First-principles data

Task: estimate the r²SCAN+rVV10 result for fluorinated rutile-type GeO2(110) bearing 5.6 terminal and 5.6 bridging F per nm², following O-to-F exchange of 5.6 O/nm² (2 F per O) (A = 1.07 nm² per surface cell) (remark: a rebuilt layer, which a real surface needn't reach; sensitive to the slab's thickness).
Answer: number of back bonds broken in the simulation cell 7

Q: What does r²SCAN+rVV10 give for initially bare rutile TiO2(110), after replacing 3.5 O per nm² by S (A = 1.15 nm² per surface cell) (remark: sensitive to the slab's thickness)?
A: The number of back bonds broken in the simulation cell is 0.